DFT results

| Crystal | Case | Method | Remark | Result |
|---|---|---|---|---|
| reaction cod* → cyclo[CCH2CH2CHCHCH2CH2CH]* + H* on Rh(100) | cod: 1,5-cyclooctadiene | r2SCAN+rVV10//rev-vdW-DF2 | the same calculation in rev-vdW-DF2 missed its lab check | activation barrier relative to the adsorbed reactant 0.25 eV; Ea,app (from the gas-phase reactant) -2.56 eV |
| decomposition of surface-bound CH3OH to surface-bound CH2OH and H on Mo(321) with 6.3 coadsorbed I atoms per nm² | slab cell with a surface area of 1.11 nm² | RPBE//rev-vdW-DF2 | the layer rearranges into a higher form than its reference, and a lower one may exist | activation barrier relative to the adsorbed reactant 1.27 eV; activation barrier for the back reaction starting from separately adsorbed products 0.98 eV; Ea,app (from the gas-phase reactant) 1.27 eV; ETS(covered) − ETS(clean), both relative to the gas phase 0.89 eV |
| elementary step SiHF2* + * → SiF2* + H* on Ir(100) | - | rev-vdW-DF2 | this method missed its lab check; the saddle is mainly another motion than the bond's breaking | activation barrier relative to the adsorbed reactant 0.01 eV |
| reaction Ni(EtCp)2* → Ni(EtCp)* + (EtCp)* on Al-terminated NiAl(100) | - | r2SCAN+rVV10//rev-vdW-DF2 | the same calculation in rev-vdW-DF2 missed its lab check; DFT didn't follow the whole path | activation barrier relative to the adsorbed reactant 0.00 eV; Ea,app (from the gas-phase reactant) -2.14 eV |
| reaction Ni(CH2CHCH2)(Cp)* → Ni(cyclo[CCHCHCHCH])(CH2CHCH2)* + H* on Ni/Si-terminated NiSi(111) precovered with 2.6 N(CH3)2 per nm² | slab cell with a surface area of 1.16 nm² | RPBE//rev-vdW-DF2 | the layer rearranges into a higher form than its reference, and a lower one may exist; the barrier may be too high, as the path starts above the reactants' lowest state; the reactant is unbound in this method, so this means little | activation barrier relative to the adsorbed reactant 1.35 eV |
| reaction Hf(CH3O)(MeCp)2(NH3)* → Hf(CH3O)(MeCp)2* + NH3* on Hf/N-terminated HfN(100) | - | optB88-vdW//rev-vdW-DF2 | the same calculation in rev-vdW-DF2 missed its lab check | activation barrier relative to the adsorbed reactant 1.03 eV |
| the reaction CH3CH(CH3)OH* → CH3C(CH3)OH* + H* on Ru(0001) precovered with 4.9 C2H5 per nm² | 1.02 nm² cell | optB88-vdW//rev-vdW-DF2 | the same calculation in rev-vdW-DF2 missed its lab check on clean surfaces' barriers; the layer has a lower arrangement that the search missed; the search may have missed a lower arrangement of the layer | activation barrier relative to the adsorbed reactant 1.38 eV; Ea,app (from the gas-phase reactant) 0.68 eV; ETS(covered) − ETS(clean), both relative to the gas phase 0.72 eV |
| surface decomposition of HN(CH3)2* to N(CH3)2* + H* on the Al termination of Ni2Al3(10-11) | - | rev-vdW-DF2 | this method missed its lab check | activation barrier relative to the adsorbed reactant 0.78 eV; Ea,app (from the gas-phase reactant) -0.55 eV |
| elementary reaction Hacac* → acac* + H* at the Co/Si-terminated (110) face of CoSi2 | Hacac: acetylacetone (enol), acac: acetylacetonate | rev-vdW-DF2 | this method missed its lab check | activation barrier relative to the adsorbed reactant 0.58 eV; Ea,app (from the gas-phase reactant) -1.00 eV |
| reaction MoOCl4* → MoCl4* + O* on Si-terminated tetragonal MoSi2(112) precovered with 6.5 CH3 per nm² | slab cell with a surface area of 1.24 nm² | RPBE//rev-vdW-DF2 | the surface itself rearranges; the layer rearranges into a higher form than its reference, and a lower one may exist; an adsorbed state may be short-lived; the layer has a lower arrangement that the search missed; the saddle has no imaginary mode on a rigid slab; may include a further rebuilding of the surface; the reactant is unbound in this method, so this means little | activation barrier relative to the adsorbed reactant 0.86 eV |
| reaction Ti(N(CH3)2)Cl* → Ti(N(CH3)2)* + Cl* on Si/Ti-terminated Ti5Si3(0001) | - | r2SCAN+rVV10//rev-vdW-DF2 | the same calculation in rev-vdW-DF2 missed its lab check; run without spin, with rev-vdW-DF2's change with spin added; the program warned about an electronic state | activation barrier relative to the adsorbed reactant 0.45 eV |
| reaction OH* → H* + O* on Al/Cu-terminated θ-CuAl2(101) | - | rev-vdW-DF2 | this method missed its lab check | activation barrier relative to the adsorbed reactant 0.82 eV |
| the reaction CH* → C* + H* on Ni-terminated δ-Ni2Si(100) (axes b < a < c) precovered with 13.4 Si per nm² | 1.05 nm² cell | RPBE//rev-vdW-DF2 | - | activation barrier relative to the adsorbed reactant 1.98 eV; ETS(covered) − ETS(clean), both relative to the gas phase -0.12 eV |
| the reaction Al(hfac)I2* → Al(hfac)I* + I* on Al/Cu-terminated η2-CuAl(001) (axes b < c < a) | hfac: hexafluoroacetylacetonate | RPBE//rev-vdW-DF2 | - | activation barrier relative to the adsorbed reactant 0.01 eV; Ea,app (from the gas-phase reactant) -0.78 eV |
| elementary step OC(O)CHC(O)O* + * → OC(O)CHCO* + O* on Pt(111) | - | rev-vdW-DF2 | this method missed its lab check | activation barrier relative to the adsorbed reactant 0.98 eV |
| the reaction RuHCl(CO)3* → RuCl(CO)3* + H* on Al/Ru-terminated RuAl(110) | - | rev-vdW-DF2 | this method missed its lab check | activation barrier relative to the adsorbed reactant 0.12 eV |